Compound; System; Functional; Remark; R(B-H) in the transition-state geometry, bond broken [angstrom]; Lower bound on the imaginary frequency of the transition state [cm-1]
bare cubic TaN(100), distorted; reaction BH3 → BH2* + H* (dissociative adsorption), 1.54 nm² surface cell; r2SCAN+rVV10; "its electronic state is in doubt; the ideal slab's distortion is peculiar to this cell"; 1.94; 391